First-principles data

Hf6CoP2 in P-62m by r²SCAN -> states at the Fermi level 0.57 per eV per atom
Ag2 Mg1 in Cmcm by r²SCAN -> states at the Fermi level 0.29 per eV per atom
Al4 Fe1 Ni2 in R-3m by r²SCAN -> states at the Fermi level 0.25 per eV per atom
Hf2 N1 Pd1 Ti1 in P4/mmm by r²SCAN -> states at the Fermi level 0.41 per eV per atom
titanium monotelluride (TiTe) in P-6m2 by r²SCAN -> states at the Fermi level 0.25 per eV per atom
La2 Pd4 Pt2 Si1 in I4/mmm by r²SCAN -> states at the Fermi level 0.37 per eV per atom
Al1 Au2 La1 Si1 in P4/nmm by r²SCAN -> states at the Fermi level 0.35 per eV per atom
Ni1 Pt5 Sb1 in P4/mmm by r²SCAN -> states at the Fermi level 0.60 per eV per atom
Ti3Mn2Au in P4/mmm by r²SCAN -> states at the Fermi level 0.77 per eV per atom
Nb4Zn in C2/m by r²SCAN -> states at the Fermi level 0.96 per eV per atom
Co3 La1 Si7 in R-3c by r²SCAN -> states at the Fermi level 0.17 per eV per atom
As4 Au1 Cu3 Sr2 in P-4m2 by r²SCAN -> states at the Fermi level 0.37 per eV per atom
Ni3P-type Ta3Ge by r²SCAN -> states at the Fermi level 0.61 per eV per atom
TiMo5Si2 in P-4m2 by r²SCAN -> states at the Fermi level 0.43 per eV per atom
Ba1 La1 Pt10 in Pmmm by r²SCAN -> states at the Fermi level 0.65 per eV per atom
Au1 Ba1 Sn1 Zn2 in I4mm by r²SCAN -> states at the Fermi level 0.36 per eV per atom
Pd6SnAs in P4/mmm by r²SCAN -> states at the Fermi level 0.46 per eV per atom
Ce1 O1 S2 Sb1 in P2_1/m by r²SCAN+rVV10 -> states at the Fermi level 0.66 per eV per atom
YPt4Ge12 in Im-3 by r²SCAN -> states at the Fermi level 0.52 per eV per atom
Cr2 In1 Te8 V2 in Imm2 by r²SCAN+rVV10 -> states at the Fermi level 0.18 per eV per atom
Hf3Mn2Al in P4/mmm by r²SCAN -> states at the Fermi level 0.51 per eV per atom
Ca2Os2Ge2C in C2/m by r²SCAN -> states at the Fermi level 0.33 per eV per atom
ZrWGe in Pnma by r²SCAN -> states at the Fermi level 0.38 per eV per atom
Ba1 Mn2 Nd2 O7 in I4/mmm by r²SCAN+U -> states at the Fermi level 0.079 per eV per atom